Crystal & Method & Remark & log10 of the backward rate constant in site⁻¹ s⁻¹ at 300 °C and unit coverages \\
\hline
the reaction Al(CH3)3* + MoO2Cl2* → Al(CH3)3Cl* + MoO2Cl* on Mo(110) & harmonic transition-state theory on optB88-vdW//rev-vdW-DF2 & the same calculation in rev-vdW-DF2 missed its lab check on barriers; a pose with a barely broken bond is lower; only an estimate, as no saddle converged & 8.3 \\
dissociation of Mo(NH)Br$_{4}$* into MoBr$_{4}$* and NH* on Mo/N-terminated β-Mo$_{2}$N(001) & harmonic transition-state theory on r2SCAN+rVV10//rev-vdW-DF2 & the same calculation in rev-vdW-DF2 missed its lab check on barriers; may include the slab's own magnetism; further bonds break past the saddle & -3.6 \\